Computed values

## Cu2MgO4 (space group I41/amd), (105) surface
r2SCAN+U results
remark: may be polar
surface energy per unit area: 1.04 J/m2

## CuBaGe (101̄2) (space group P6₃/mmc)
PBEsol results
surface energy per unit area: 0.67 J/m2

## TlCs₂P₇ (221̄) (space group Cm)
r2SCAN+rVV10 results
remark: perhaps lowered by a distortion
surface energy per unit area: 0.30 J/m2

## ordered In₀.₅Ga₀.₅S (011̄8) (space group R3m)
r2SCAN+rVV10 results
remark: may be polar
surface energy per unit area: 0.59 J/m2

## AuPd₃Fe₄ (101) (space group I4/mmm)
r2SCAN results
surface energy per unit area: 1.68 J/m2

## Ca2AlTaN4 (space group I-4), (100) surface
r2SCAN results
surface energy per unit area: 1.57 J/m2

## TbReCo (space group P3m1), (0001) surface
r2SCAN results
surface energy per unit area: 1.75 J/m2

## Y₆Al₂CH (331) (space group Fm3̄m)
r2SCAN results
surface energy per unit area: 1.13 J/m2

## Pt₆Co₇ (0001) (space group R3̄m)
r2SCAN results
surface energy per unit area: 2.00 J/m2

## CuScS2 (space group P3m1), (01-13) surface
r2SCAN results
surface energy per unit area: 0.60 J/m2

## Re₂CrMgLi₂B₆P₁₂ (130) (space group Cm), without spin polarization
r2SCAN results
remark: may be polar
surface energy per unit area: 1.81 J/m2

## Cu₂ThSi₂ (112) (space group I4/mmm)
r2SCAN results
surface energy per unit area: 1.50 J/m2

## BaIr2Be2 (space group Fddd), (111) surface
r2SCAN results
surface energy per unit area: 1.16 J/m2

## GaCuSi₂As₄ (101) (space group I4̄)
r2SCAN results
surface energy per unit area: 0.88 J/m2

## W₃Nb₁₂La₂O₃₇ (001) (space group C2/m)
r2SCAN results
surface energy per unit area: 0.70 J/m2

## Hg₉Rh₄Sm₁₁ (100) (space group Cmmm)
r2SCAN results
surface energy per unit area: 1.06 J/m2